With PBEsol, we obtain for Ga4BAs5 (No. 160) (+0.5% uniaxial strain along [11-20]) a calculated band gap E_g of 0.0 eV.